Q: What does HSE06@PBE give for the (100) surface of Ga2AlAsSb2 (Imm2) (8.6 Å film)?
A: The computed minimum direct band gap is 1.077 eV.

Task: estimate the DFT (PBEsol) result for the (10-11) surface of BeF2 (P6222) (10.0 Å film).
Answer: ionization energy 8.86 eV

Q: What does DFT (r2SCAN) give for Co₁₂MoNbTa₂ (Imm2, no. 44) (remark: doubtful: it includes the strain energy of another functional's geometry)?
A: The ΔHf is 0.01 eV/atom.

Task: estimate the DFT (PBEsol) result for the neutral point defect Zn_Zr in ZnCu₂Zr₃ (Fd-3m, no. 227) (pure-element reservoirs, 24-atom supercell).
Answer: E_form 0.13 eV

Q: What does optB88-vdW give for η-AuSn4 (Ccce)?
A: The N(E) within ~0.2 eV of EF is 0.506 states/eV per atom.

Task: estimate the DFT (PBE) result for ordered ScTaAl₁.₅Ga₀.₅Si₂ (C2, no. 5).
Answer: N(E) within ~0.4 eV of EF 0.653 states/eV per atom and mixing energy relative to ScTaGa₂Si₂ and ScTaAl₂Si₂ in the C2 structure 0.901 meV atom⁻¹

Q: What does DFT (PBE) give for the (11-20) surface of MgInAlO4 (R3m) (8.3 Å film)?
A: The avg. NN distance rNN is 1.927 Å, the slab thickness between the outermost nuclei is 6.896 Å and the minimum distance between any two atoms is 1.781 Å.

Task: estimate the PET-MAD-S 1.6 (machine-learned potential) result for the (111) surface of AuCu3-type ScIn3 (Pm-3m) (7.7 Å film).
Answer: surface energy γ 0.76 J/m^2